ωB97X-D3(BJ) run on gas-phase ligand exchange Ir(hfac)(CO)2 + BH3 → IrH(CO)2 + BH2OC(CF3)(CHC(CF3)(O)), hfac: hexafluoroacetylacetonate finished: S(TS) − ΣS(isolated starting reactants) at 298 K and 1 bar for step 1 of 2 on the singlet path = -143.2 J/(mol K), zero-point energy contribution to the transition-state enthalpy relative to the separated reactants (singlet pathway, step 1 of 2) = 9.3 kJ mol⁻¹
HSE06-D3//r2SCAN+rVV10 run on CF2 on α-cristobalite SiO2(101) with 4.9 OCH3/nm², undissociated, 0.61 molecules/nm² (remark: not checked against measurements; distant slab atoms move, so it may depend on the cell's size; at best metastable, as a reacted form is lower in r2SCAN+rVV10) finished: E_ad (negative values indicate attraction to the surface) = -0.15 eV
r2SCAN+rVV10 run on fluorinated anatase TiO2(101), with 5.2 terminal F and 5.2 bridging F per nm², after adsorbing 1.7 HF per nm², 1.16 nm² cell (remark: a rebuilt layer, which a real surface needn't reach) finished: number of broken back bonds per cell = 5
DFT (r2SCAN) run on GaAs [F-43m], Be on Ga's site at the Ga core of the perfect 60° dislocation, Burgers vector 1/2⟨110⟩, line along ⟨110⟩, glide plane (111), core structure: glide set, with a 5/7 ring and a single period, one defect per 16.0 Å of line (remark: this method missed its lab check in Si; includes the potential of a charged line, which depends on the cell) finished: E_b to the dislocation (q = -1, E_b > 0 attractive) = 0.27 eV